rev-vdW-DF2 predicts that the reaction 2 NH* → NH2* + N* on Mo/N-terminated β-Mo2N(001) (remark: a much lower path may exist) has a N–H distance in the transition state, breaking bond of 1.05 Å, a length of the forming N-H bond in the transition state of 1.77 Å, a TS imaginary mode frequency with a frozen slab (absolute value) of 133 cm⁻¹, a net atomic Bader charges summed over the adsorbate in the transition state of -1.49 e and a ZPE(TS) − ZPE(reactant state) of -0.03 eV.
HSE06 ΔSCF on r²SCAN geometries gives an In atom (with a share of the trapped electrons; neighbours O at 2.09, 2.20 and 2.22 Å; nearest metal Zn at 2.91 Å; 3.87 Å from the defect) at interstitial H (charge -1; as a hydroxyl; nearest metals Zn at 2.3 Å, Ga at 2.5 Å, Zn at 2.8 Å, Ga at 2.9 Å and Ga at 3.2 Å) in amorphous InGaZnO4 (remark: not checked against measurements; a learned potential made the glass; it may ionize in a larger cell; metals trap two of the electrons, and in HSE06 such forms are almost never as stable as charge +1; includes a lasting rearrangement of the glass; without the cell's charged background, about 0.2 eV higher per unit of positive charge) a ΔEB(In 3d) with respect to the pristine-film In average of -0.89 eV.
harmonic transition-state theory on r²SCAN+rVV10//rev-vdW-DF2 predicts that the reaction CH3Br* → CH3* + Br* on Si-terminated TiSi(210) (axes b < c < a) (remark: the same calculation in rev-vdW-DF2 missed its lab check on barriers) has a log10(kf/s⁻¹) at 200 °C of 3.7, a log10(kf/s⁻¹) at 300 °C of 5.2, a log10(kf/s⁻¹) at 400 °C of 6.3, a log10 of the reverse reaction rate per site in s⁻¹ at unit coverages and 300 °C of -4.4 and a reactive sticking coefficient at 300 °C (log10) of -3.0.
HSE06-D3(BJ)//r²SCAN+rVV10 gives the reaction BCl3(g) → BCl2* + Cl* (dissociative adsorption; the two halves go to neighbouring atoms of two dimers in one row) at whichever two nearby dimer atoms give the lowest path (bare Si and bare Si) on clean Si(001)-2×1 (2.36 nm² cell) (remark: not checked against measurements) an adsorption energy of the reactant before it reacts (negative values mean binding) of -1.28 eV and a reaction energy ΔE, separated reactants → product, at the most favorable site found of -2.45 eV.
rev-vdW-DF2 gives CH2C(O)CHCHCH_ads on molybdenum (110) (remark: this method missed its lab check) a formation energy taking CH4(g), H2O(g) and H2(g) as reference states of 2.62 eV.
DD-PBE0 gives interstitial H in amorphous In-Zn oxide (In:Zn = 1:3) (mean over samples) (remark: a learned potential made the glass; the activation energy is too high, to judge by measurements) a percolation barrier for migration, referenced to the deepest site, charge +1 of 1.41 eV.
RPBE//r²SCAN+rVV10 predicts that the reaction O-SiI3* + H → O-SiI2* + HI (ligand's removal by a hydrogen atom; following O-H* + SiI4 → O-SiI3* + HI; the grafted Si is bonded to one O of the surface) on (101) face of α-cristobalite (SiO2) bearing 4.9 single silanols (≡Si–OH) per square nanometre (cell area 1.63 nm²) (remark: not checked against measurements) has an E(separated products) − E(separated reactants) of -0.61 eV, an E(adsorbed products before desorption) − E(separated reactants) of -0.58 eV and a desorption energy of the gaseous byproduct of -0.03 eV.
CCSD(T)//ωB97X-D3(BJ) predicts that dissociative ionization of gaseous AsO2F into AsOF + O⁺ + 2 e⁻ by electron impact (remark: not checked against measurements) has a thermodynamic threshold (T = 0 K) of 16.24 eV.
r²SCAN+rVV10 predicts that non-polar orthorhombic (Pbcn) HfO2 with Al on 12.5% of the cation sites, Ti on 6.25% of the cation sites and compensating vacancies on 3.12% of the O sites (stress-free, one quasi-random Hf26Al4Ti2O62 cell) (remark: not checked against measurements; the polar phase is strongly distorted) has an energy difference from the polar Pca2_1 phase, E − E(Pca2_1) of 14.4 meV per formula unit.
r2SCAN predicts that β-Ga2O3 (C2/m) with Cl on 5.56% of the O sites (3.2×10²¹ cm⁻³) (periodic array of neutral dopants, site beside 3 Ga (1 of them tetrahedral), at the undoped r2SCAN lattice, no spin-orbit coupling) (remark: not checked against measurements) has a penetration of the Fermi level into the conduction band of the impurity-free host with as many electrons in a uniform positive background of 1.909 eV.
r²SCAN+rVV10 predicts that polar orthorhombic (Pca21) ZrO2 (polar-phase (111) in-plane lattice, ε∥ = -2%, this phase in its lowest-energy epitaxial orientation) (remark: not checked against measurements) has a relative energy with respect to the ferroelectric Pca2_1 film of -0.4 meV per formula unit.
scalar-relativistic PBE0 gives an isolated pair of neutral H and C atoms (lowest electronic state found, spin-unrestricted) (remark: unlike r2SCAN's) an excess of α over β electrons at an interatomic distance of 0.25 Å of 1, an excess of α over β electrons at an interatomic distance of 0.3 Å of 1, an excess of α over β electrons at an interatomic distance of 0.35 Å of 1, an excess of α over β electrons at an interatomic distance of 0.4 Å of 1, an excess of α over β electrons at an interatomic distance of 0.45 Å of 1 and an excess of α over β electrons at an interatomic distance of 0.5 Å of 1.
r²SCAN+rVV10 predicts that H-adsorbed InP(110) (θ = 5.4 H/nm², initially adsorbate-free surface) (1.47 nm² supercell) (remark: from a provisional projection) has an average In-P back-bond ICOHP before surface modification (bonds that stay intact, surface In that receives 1 added H) of -4.89 eV and an average In-P back-bond ICOHP after surface modification (unbroken bonds, surface In with 1 added H) of -4.23 eV.
r2SCAN predicts that an O atom (bonded to 3 In and 1 Zn; 3.92 Å from the defect) at interstitial H (charge +1; as a hydroxyl; nearest metals Zn at 2.4 Å, In at 2.5 Å, In at 2.8 Å, In at 3.0 Å and In at 3.1 Å) in amorphous mixed oxide of indium, gallium and zinc in the atomic proportions 5:1:3 (remark: such values missed their lab check; a learned potential made the glass) has an oxygen-17 quadrupolar coupling C_Q of -2.64 MHz and an asymmetry ηQ of the quadrupole coupling tensor of 0.73.
PBE0-D3(BJ) on r²SCAN+rVV10 geometries predicts that the reaction Al-N + H2O → Al-OH + H-N of one molecule with one Al-N bond in a-AlN (one site picked for a low TS, d(Al–N) = 2.04 Å, CN(attacked Al) = 4 N, CN(leaving N) = 4 Al, ∠Al–N–Al = 87°, 114°, 116° to the bond) (remark: barely checked against measurements; a learned potential made the glass; probably about 0.2 eV too low, to judge by coupled cluster on molecules; the search is unsure in glasses with a metal) has a reaction barrier measured from the free molecule and the empty glass of 0.11 eV and a reaction barrier measured from the molecule's most stable state beside the bond of 0.14 eV.
RPBE ΔSCF on r²SCAN+rVV10 geometries gives an Al atom (bonded to 2 H and N, and to O of the surface) of intact adsorbed AlH3(NMe3) on Ru(0001)-(2×2) with 0.25 ML of O in hcp sites (adsorbed at an areal density of 0.99/nm²) (remark: its lab check passed, but had no case like this; its calibration, in a metal, may not carry over; at best metastable, as a reacted form is lower) an Al 2p3/2 core-level binding energy relative to EF (calibrated against one experimental peak) of 72.97 eV.